Ba1 Co2 O8 P2 [P-3, trigonal], neutral phosphorus vacancy, 39-atom simulation cell by HSE06 → calculated widest gap near the Fermi level 2.251 eV, calculated gap between filled and empty levels 2.251 eV, net spin moment of the cell 23 μB, largest spin moment on one atom 2.975 μB
Al2 Au6 Cu1 [Fmmm, orthorhombic], (001) slab, 12.4 Å thick by BEEF-vdW → work function 4.96 eV
Au1 Mg2 Zn3 [R-3m, rhombohedral] by r2SCAN → formation energy -0.29 eV per atom
Sb4SeTe5 [P2/m], sheet, 2 layers by r2SCAN+rVV10 → electron affinity 4.36 eV
Al1 La2 Pt1 [R3m, rhombohedral], tin-on-aluminum substitution, 1 out of 8 by vdW-DF3-opt2 → density of states within about 0.4 eV of the Fermi level 0.775 states/eV per atom
Ag1 Se2 Y1 [P-421m, tetragonal], (100) slab, 13.2 Å thick by TASK → electron affinity 3.76 eV
Rh3 Si1 Y2 [R-3m, rhombohedral], neutral boron interstitial, 24-atom host supercell, chemical potentials taken from the elemental phases by PET-OMAD-S (machine-learned potential) → formation energy 1.32 eV
Al3 As5 Ga3 P1 [Pmm2, orthorhombic], neutral phosphorus antisite on the aluminum site (site 1 of 2), 24-atom host supercell, chemical potentials taken from the elemental phases by PBEsol → formation energy 2.54 eV
Pt3 S2 Se6 V1, rhodium-on-platinum substitution (site 3 of 3) in a sheet, 16.7% Rh substitution by r2SCAN+rVV10 → electron affinity 5.38 eV
La2PtAl6Si4 [R-3m], Ga substituting for Si (site 1 of 2), 1 in 16 by r2SCAN → lattice constant a 4.191 Å, lattice constant c 53.26 Å, mean distance from the doped site to its 4 nearest neighbours 2.535 Å, change in volume per atom 0.195 %
Li1 O3 U1 [R3c, rhombohedral], mercury-on-lithium substitution, 1 out of 8 by PBEsol+SOC (remark: doubtful) → net spin moment of the cell 4.905 μB, largest spin moment on one atom 0.714 μB, largest orbital moment on one atom, in size 1.046 μB
C2 F1 Sc4 [R-3m, rhombohedral] by HISS → density of states within about 0.2 eV of the Fermi level 0.422 states/eV per atom
P1 Pd2 [Cmc21, orthorhombic], tellurium-on-phosphorus substitution (9-fold site), 12.5% Te substitution by HSE06 → density of states within about 0.4 eV of the Fermi level 0.244 states/eV per atom
Ca1 F6 Hg1 Tl2 [P1, triclinic] by HSE06 → calculated widest gap near the Fermi level 4.522 eV, calculated gap between filled and empty levels 4.522 eV
Cd2HgS3 [P63mc], neutral Cd vacancy (site 2 of 2), 36-atom cell, from the pure elements by HSE06 (remark: doubtful: it includes the strain energy of another functional's geometry) → formation energy 5.07 eV
Mg2CdTe3 [Cc], (010) surface, 6.8 Å film by LDA → ionization energy 5.85 eV
ordered In0.25Al0.75N [P21, monoclinic], phosphorus-on-nitrogen substitution (site 1 of 4), 1 out of 16 by r2SCAN → calculated widest gap near the Fermi level 2.578 eV, calculated gap between filled and empty levels 2.578 eV
Cl4 Gd2 S1 [C2/c, monoclinic], (001) slab, 6.8 Å thick by r2SCAN → largest spin moment on one atom 6.994 μB
Mn8 Ta1 Zr3 [Cm, monoclinic], iron-on-manganese substitution (site 3 of 4), 1 out of 24 by PBEsol → lattice constant a 8.461 Å, lattice constant b 4.851 Å, lattice constant c 8.397 Å, mean distance from the doped site to its 6 nearest neighbours 2.438 Å, change in volume per atom -0.029 %
Al4 Ga1 In3 N8 [R-3m, rhombohedral], phosphorus-on-nitrogen substitution (next to 6 Al), 12.5% P substitution by r2SCAN+D3(BJ)-ATM → calculated gap between filled and empty levels 0.000 eV
Ir1 Sc1 Y1 [Pnma, orthorhombic], (001) slab, 17.1 Å thick by r2SCAN+rVV10 → density of states within about 0.2 eV of the Fermi level 0.848 states/eV per atom
P1 Se4 Y1 [P-1, triclinic], atomically thin sheet, 2L by PET-MAD-S 1.6+D3(BJ) (machine-learned potential) → cleavage energy 0.29 J/m²
Ba1 Cu2 Sb2 Se6 [P-1, triclinic], (010) slab, 13.6 Å thick by PBEsol → surface energy 0.10 J/m²
Ca2Pd3Sn2 [R3m] by HSE06 → formation energy -0.80 eV per atom
Cr1 N5 Nb2 Ta2 [I4mm, tetragonal] by HSE06 (remark: not the ground state) → magnetic moment 0.34 μB per atom
NiSbAs [Pmn21], (010) surface, 9.8 Å film by HSE03+SOC → density of states within about 0.2 eV of the Fermi level 0.227 states/eV per atom
Pt2Cu, (001) film, about 11 Å thick, with Ni for the outermost Pt by LDA → work function 5.15 eV
Sr2PdIn2Sn4 [I4/mmm] by HSE06 → calculated band gap 0.00 eV
rhombohedral BiAlO3 [R3c], Au substituting for Al, 1 in 8 by r2SCAN+D3(BJ) → net spin moment of the cell 2 μB, largest spin moment on one atom 0.919 μB
Au2 Y3 Zn3 [Cmcm, orthorhombic], (110) slab, 8.1 Å thick by r2SCAN → mean distance to the nearest neighbour 2.690 Å, distance between the film's outermost nuclei 6.788 Å, shortest distance between two atoms 2.482 Å
Ag1 Cs2 F6 Rh1 [Fm-3m, cubic] by PBEsol → volume 16.9 Å³ per atom
Co3 Cu2 [R-3m, rhombohedral], (10-11) slab, 6.4 Å thick by r2SCAN → surface energy 2.29 J/m²